Computed values

4Hc-tantalum(IV) selenide (P63mc, No. 186), tungsten atom occupying a tantalum lattice site (W_Ta) (site 1 of 2), 1 in 12 / optB88-vdW / mean density of states in a window of roughly ±0.4 eV centred on EF 0.655 states/eV per atom
Ti6CuAl (P-6m2, No. 187), neutral aluminum antisite on the titanium site (Al_Ti) (site 1 of 2), 24-atom cell / DFT-PBEsol / mean density of states in a window of roughly ±0.4 eV centred on EF 1.250 states/eV per atom
HfTa2Nb2C5 (C2/m, No. 12), neutral hafnium antisite on the tantalum site (Hf_Ta), 30-atom cell / DFT-HSE06 / mean density of states in a window of roughly ±0.4 eV centred on EF 0.251 states/eV per atom
Ga2Al (P4/mmm, No. 123), neutral gallium-site vacancy (V_Ga), 54-atom cell / HISS / mean density of states in a window of roughly ±0.4 eV centred on EF 0.334 states/eV per atom